Computed values

Formula  Symmetry  System  Functional  Remark  Result  measured
perovskite BaZrS3  Pnma  -  r2SCAN+rVV10  -  lattice thermal conductivity in its best direction at 300 K by the Boltzmann equation in r2SCAN 2.11 W/(m K)  -
RbHf2TaO7  Pnma  -  r2SCANh  -  volume 15.6 Å³ per atom  -
Rh2Ga9  I4/m, No. 87  (1 1 0) surface  r2SCAN meta-GGA  -  work function 4.34 eV  -
double perovskite Sr2CoTeO6  -  -  r2SCAN+U  -  theoretical band gap 2.49 eV  -
Pd3P4S2  P2_1/c, No. 14  -  HSE06 hybrid DFT  -  theoretical least direct gap 1.65 eV  -
NO2F  Fmm2  -  r2SCAN+rVV10  -  formation energy -0.53 eV per atom  -
Pt2TiO6  P42/mnm  -  HSE06 hybrid DFT  -  net magnetic moment 0.00 μB per atom  -
LiZn2AlS4  I-4  temperature: 600, bands: hse06, doping: 21  r2SCAN's bands fitted to HSE06's (with spin-orbit coupling)  -  band gap of the bands used, in HSE06 with spin-orbit coupling, negative for an overlap 4.08 eV  -
ordered GaSb0.5P0.5  I-42d, No. 122  -  r2SCAN meta-GGA  -  bulk modulus 68 GPa  -
weberite-type La3TaO7  Cmcm, No. 63  -  r2SCAN meta-GGA  -  shear modulus 72 GPa; Young's modulus 183 GPa  -
Li2La2Se3  R-3m, No. 166  -  r2SCAN+rVV10  -  density 5.26 g/cm³; energy above competing phases 19 meV/atom; cohesive energy 4.71 eV/atom; states at Fermi level 0.28 per eV per atom  -
CoNi2Pt  P4/mmm, No. 123  (2 1 2) surface  r2SCAN meta-GGA  -  work function 4.72 eV  -
Sc2CoGa2Al10  P4/mmm  -  GGA-PBEsol  -  net magnetic moment 0.00 μB per atom  -
Li3AuCdAlAs3  C222_1, No. 20  (1 1 1) surface  r2SCAN meta-GGA  -  surface energy 0.54 J/m²  -
MgCu6Ga6  Immm, No. 71  start: r²SCAN  G0W0@r2SCAN  -  lifetime of electrons at 2 eV by G0W0 17.5 fs; inelastic mean free path of electrons at 2 eV by G0W0 14.1 nm; lifetime of holes at 2 eV by G0W0 13.5 fs; inelastic mean free path of holes at 2 eV by G0W0 7.4 nm; inelastic mean free path of electrons at 5 eV by G0W0 3.4 nm  -
Ti3MoC3  Cmcm, No. 63  -  r2SCAN meta-GGA  -  plasma energy in r2SCAN 2.98 eV; resistivity at 300 K of a square wire 8 nm wide in r2SCAN 48.9 μΩ cm; phonon-limited resistivity at 77 K by Ziman's formula 3.85 μΩ cm; Drude lifetime of the electrons at 300 K in r2SCAN 13.8 fs; rise of the phonon-limited resistivity with temperature at 300 K in r2SCAN 0.446 % per K; ratio of the highest to the lowest resistivity by direction in r2SCAN 1.53  -
HfIr3B  Pm-3m, No. 221  -  r2SCAN meta-GGA  -  net magnetic moment 0.00 μB per atom  -
Mg6Ga2N  P4/mmm, No. 123  -  r2SCAN meta-GGA  -  volume 17.4 Å³ per atom  -
SbAsS3  Cmc21  -  rev-vdW-DF2  -  theoretical band gap 0.27 eV  SbAsS3 (amorphous): optical gap 1.87 eV (film, 298 K, indirect allowed Tauc fit, after 532 nm laser illumination, optical transmission)
Pd3S4  Fd-3m, No. 227  -  r2SCAN meta-GGA  -  bulk modulus 114 GPa  -
As2O2S  P1, No. 1  -  r2SCAN+rVV10  -  formation energy -0.89 eV per atom  -
Th2Mn6NiPtP24  R-3  double counting: fixed, bands: r2scan, kelvin: 600  r2SCAN+DMFT at 600 K with a fixed double counting  with mostly assumed scattering  paramagnet's electronic thermal conductivity at 600 K by DMFT 3.5 W/(m K)  -
gallium antimonide  -  temperature: 600, bands: hse06, carriers: electrons, doping: 19  AMSET without the carriers' screening of phonons (r2SCAN's bands fitted to HSE06's, with spin-orbit coupling)  -  share of polar phonons in the pure crystal's scattering of electrons at 600 K 73 %; rate at which polar phonons scatter electrons in the pure crystal at 600 K 4.1 per ps; Seebeck coefficient with 10¹⁹ electrons per cm³ at 600 K by AMSET -172 μV/K  -
SrAgP  P6_3/mmc, No. 194  -  r2SCAN+rVV10  -  static dielectric constant 20.8  -